Compound; Symmetry; System; Functional; Transition-state energy ETS for dissociative adsorption of N2 (ML force field for both relaxation and energies) [eV]; MLIP molecular adsorption energy of N2 (MLIP-relaxed structures) [eV]; N2 dissociation final-state energy EFS (adjacent fragments, ML potential energies and geometries) [eV]
Ca4Cu3P3; R3m; (0001) surface; PET-MAD; 1.77; -1.07; 1.71